Simulation summary

MgCd3Zn2O6 [Cm], In substituting for Cd (site 1 of 3), 1 in 6 by HSE06 hybrid DFT -> calculated largest gap near EF 1.296 eV, calculated electronic gap between occupied and empty levels 0.000 eV
CaMg8Al4 [C2/m], neutral Ca-on-Al antisite, 26-atom cell, from the pure elements by DFT (PBEsol) -> E_form 0.86 eV